Simulation summary

Formula & Symmetry & Case & Theory & Remark & Highest stable charge [e] & Lowest stable charge [e] \\
\hline
MgZnSe2 & P-4m2 & Sb on Se's site, an ordered alloy & HSE06 & a further charge may be stable; not checked against measurements & 3 & -1 \\
MgO$_{2}$Zn & Pmc2$_{1}$ & silver-for-magnesium substitution, chemically ordered alloy & r2SCAN with HSE06 band edges & a further charge may be stable; this method missed its lab check & 1 & -1 \\